Computed values

tetragonal barium nickel tin oxide BaNi₂Sn₂O₇ (I4/mmm), evaluated at temperature T = 600 K by r²SCAN+U → κL 3.2 W/m·K, monoisotopic lattice thermal conductivity 3.2 W/m·K, polycrystalline lattice thermal conductivity (100 nm grain size) 2.7 W/m·K, lattice thermal diffusivity αL 0.99 mm²/s, CV per unit volume 3.19 MJ/(m³ K), heat-capacity-weighted anharmonic linewidth (% of frequency) 5.1
MnInGaS4 (R3m), at 300 K by r²SCAN+rVV10 (remark: metallic, and in good metals electrons carry most of the heat; the lattice part leaves out scattering by electrons, so may be too high) → κL 4.7 W/m·K, monoisotopic lattice thermal conductivity 4.7 W/m·K, polycrystalline lattice thermal conductivity (100 nm grain size) 3.1 W/m·K, lattice thermal diffusivity αL 2.7 mm²/s, CV per unit volume 1.75 MJ/(m³ K), heat-capacity-weighted anharmonic linewidth (% of frequency) 2.3
trigonal EuFeO₆Te (P-31c), evaluated at temperature T = 300 K by r²SCAN+U → κL 5.8 W/m·K, monoisotopic lattice thermal conductivity 5.8 W/m·K, polycrystalline lattice thermal conductivity (100 nm grain size) 4.3 W/m·K, lattice thermal diffusivity αL 2.4 mm²/s, CV per unit volume 2.44 MJ/(m³ K), heat-capacity-weighted anharmonic linewidth (% of frequency) 1.5
tetragonal AgAlGeTe₄ (I-4), evaluated at temperature T = 300 K by r²SCAN+rVV10 → phonon thermal conductivity along the a axis 2.5 W/m·K, phonon thermal conductivity along b 2.5 W/m·K, κL along c 2.5 W/m·K
monoclinic B₂Bi₄O₉ (P2₁/c), evaluated at temperature T = 300 K by DFT (r2SCAN) → κL 0.97 W/m·K, monoisotopic lattice thermal conductivity 0.98 W/m·K, polycrystalline lattice thermal conductivity (100 nm grain size) 0.91 W/m·K, lattice thermal diffusivity αL 0.43 mm²/s, CV per unit volume 2.24 MJ/(m³ K), heat-capacity-weighted anharmonic linewidth (% of frequency) 6.5
Ba3InCl3F6 (P63/m), at 300 K by DFT (r2SCAN) → κL 1.3 W/m·K, monoisotopic lattice thermal conductivity 1.3 W/m·K, polycrystalline lattice thermal conductivity (100 nm grain size) 1.0 W/m·K, lattice thermal diffusivity αL 0.69 mm²/s, CV per unit volume 1.87 MJ/(m³ K), heat-capacity-weighted anharmonic linewidth (% of frequency) 4.3
trigonal strontium magnesium arsenide SrMg₂As₂ (P-3m1), evaluated at temperature T = 300 K by r²SCAN+rVV10 → phonon thermal conductivity along the a axis 8.9 W/m·K, phonon thermal conductivity along b 8.9 W/m·K, κL along c 8.3 W/m·K
rhombohedral calcium nickel iridium oxide Ca₇NiIr₂O₁₂ (R32), evaluated at temperature T = 300 K by r²SCAN+U → κL 2.0 W/m·K, monoisotopic lattice thermal conductivity 2.0 W/m·K, polycrystalline lattice thermal conductivity (100 nm grain size) 1.7 W/m·K, lattice thermal diffusivity αL 0.73 mm²/s, CV per unit volume 2.76 MJ/(m³ K), heat-capacity-weighted anharmonic linewidth (% of frequency) 6.1
monoclinic manganese niobium sulfide MnNb₂S₆ (C2/m), evaluated at temperature T = 300 K by r²SCAN+rVV10 → phonon thermal conductivity along the a axis 3.0 W/m·K, phonon thermal conductivity along b 29 W/m·K, κL along c 13 W/m·K
monoclinic indium aluminum arsenide InAl₂As₃ (Cc), evaluated at temperature T = 300 K by r²SCAN+rVV10 → phonon thermal conductivity along the a axis 22 W/m·K, phonon thermal conductivity along b 19 W/m·K, κL along c 20 W/m·K
Ba2FeAs2O6 (C2/m), at 300 K by r²SCAN+U → phonon thermal conductivity along the a axis 2.4 W/m·K, phonon thermal conductivity along b 1.8 W/m·K, κL along c 1.1 W/m·K
orthorhombic manganese uranium oxide MnUO₄ (Imma), evaluated at temperature T = 600 K by r²SCAN+U → κL 3.5 W/m·K, monoisotopic lattice thermal conductivity 3.5 W/m·K, polycrystalline lattice thermal conductivity (100 nm grain size) 3.1 W/m·K, lattice thermal diffusivity αL 1.2 mm²/s, CV per unit volume 3.00 MJ/(m³ K), heat-capacity-weighted anharmonic linewidth (% of frequency) 6.3